Simulation summary

Task: estimate the r²SCAN result for O trapped at a vacancy of N in tungsten mononitride (WN) in Pm-3m, #221 (remark: not checked against measurements; the lowest interstitial has a host atom off its site, which may take a high barrier to reach; in the undisturbed crystal it would dissolve less, bind to vacancies much more strongly and perhaps move faster).
Answer: log10 of the vacancies per host atom needed to trap half of the O (100 °C) -41.6, log10 of the vacancies per host atom needed to trap half of the O (400 °C) -22.9 and log10 of the vacancies per host atom needed to trap half of the O (800 °C) -14.3